Formula  Space group  Case  Method  Remark  Result  lab value
Au$_3$Sn  I4/mmm, tetragonal  -  WC  -  D(E) averaged from about 0.2 eV below to about 0.2 eV above E$_F$ 0.273 states/eV per atom; average v$_F$ 9.131 10⁵ m/s  -
H8Mn3P2O12  P21/c  -  PBEsol+DMFT  not the ground state  max. long-lived d moment (PM state) 4.880 μB; largest unscreened (instantaneous) d-shell local moment 4.892 μB  -
Hf$_2$Sn  I4/mmm, tetragonal  ε$_{biax}$ = -1.5% in the (001) plane  hybrid DFT (HSE06)  doubtful: the average over energy may be far from the value at the Fermi level itself, and can even change the other way  D(E) averaged from about 0.2 eV below to about 0.2 eV above E$_F$ 0.280 states/eV per atom  -
PdCu$_2$Te$_6$  P-31m, trigonal  -  hybrid DFT (HSE06)  -  calculated bandgap energy 0.00 eV  -
Sr$_2$ZrO$_2$Se$_2$  I4/mmm, tetragonal  -  hybrid DFT (HSE06)  -  calculated bandgap energy 2.83 eV  -
TaSiP  P4/nmm  -  GAM  -  V/N 13.9 Å^3/atom  -
cadmium(II) selenide (CdSe)  R3m, rhombohedral  -  N12  -  bulk modulus 48 GPa  CdSe (P63mc): bulk modulus 53 GPa
Cs$_2$CaPbBr$_6$  Fm-3m, cubic  -  DFT-PBEsol  -  direction-averaged hole mass m$_h$ (harmonic mean) 1.047 m0  -
carbon diselenide (CSe$_2$)  P4$_2$/mnm, tetragonal  4 GPa, relaxed from the P41212 structure  r²SCAN+rVV10  -  enthalpy difference with respect to the P42/mnm structure 2.31 meV per atom  -
EuHg  Pm-3m  -  PET-OMat-S (machine-learned potential)  -  bulk modulus 35 GPa  -
Ca$_4$GeTe$_2$S$_3$  C2, monoclinic  -  DFT-PBEsol  -  V/N 25.6 Å^3/atom  -
Ti$_3$MnS$_6$  R-3, rhombohedral  -  PBEsol+SOC  -  D(E) averaged from about 0.2 eV below to about 0.2 eV above E$_F$ 0.439 states/eV per atom; largest atomic spin magnetic moment 2.808 μB; magnitude of the largest atomic orbital magnetic moment 0.016 μB  -
Au$_2$ZnGa$_3$  P4$_2$/mcm, tetragonal  -  r²SCAN+SOC  -  V/N 18.5 Å^3/atom  -
cuprous cyanide (CuCN)  P6mm, hexagonal  at the lattice parameters of AuCN  PBEsol+D3(BJ)  doubtful: it relaxed to a cell whose proportions differ from the given one's by over 8%  direction-averaged hole mass m$_h$ (harmonic mean) 2.374 m0  -
Hf$_2$NbGa$_2$  P4/mbm, tetragonal  -  BLYP  -  D(E) averaged from about 0.2 eV below to about 0.2 eV above E$_F$ 0.875 states/eV per atom  -
AgCo$_7$  P-6m2, hexagonal  -  DFT (r2SCAN)  -  volumetric mass density 9.390 g/cm3; mean nearest-neighbor separation 2.475 angstrom; lattice parameter a 5.096 angstrom; length of lattice vector c 4.092 angstrom; mean distance between the silver site and the 12 closest atoms 2.557 angstrom  -